ScY2O4Cl [P4/mmm]; DFT (PBE); heat of formation -3.14 eV atom⁻¹
ordered PbTi$_{0.5}$Hf$_{0.5}$O$_{3}$ [P4/mmm, no. 123]; MACE-MPA-0 (machine-learned potential); heat of formation -2.56 eV atom⁻¹
Sr$_{4}$Cl$_{5}$F$_{3}$ [P$\bar{4}$3m, no. 215]; DFT (PBEsol); heat of formation -2.92 eV atom⁻¹
GeSi2N4 [Cc]; DFT (PBE); heat of formation -0.60 eV atom⁻¹
ZnPdO$_{2}$ [Pmna, no. 53]; DFT (PBEsol) (remark: doubtful: it includes the strain energy of another functional's geometry); heat of formation -0.91 eV atom⁻¹
PbSi7C4Ge4 [P3m1]; PET-MAD-S 1.6 (machine-learned potential) (remark: doubtful: it includes the strain energy of another functional's geometry); heat of formation 0.26 eV atom⁻¹
Fe$_{3}$WSb$_{4}$ [P2/m, no. 10]; MACE-MPA-0 (machine-learned potential); heat of formation 0.22 eV atom⁻¹
In$_{2}$GaPAs$_{2}$ [P$\bar{4}$m2, no. 115]; PET-MAD-S 1.6+D3(BJ) (machine-learned potential); heat of formation -0.37 eV atom⁻¹